Calculated properties

titanium interstitial in hydrogenated SiCN glass, 21 at.% hydrogen (charge +3, mean over cells' lowest sites) was studied in r²SCAN (remark: this method missed its lab check; the glass is a bond-switching model; the guest binds to a flaw of the glass in some cells), where its distance from Ti to its nearest atom equals 1.92 Å.